Simulation summary

Q: What does optB88-vdW give for CoGa3 (space group P4_2/mnm, No. 136)?
A: The site-resolved spin magnetic moment of Co is 0.00 Bohr magnetons.

Q: What does vdW-DF2 give for FeSi-type CrSi?
A: The magnetic moment per atom is 0.26 μ_B/atom.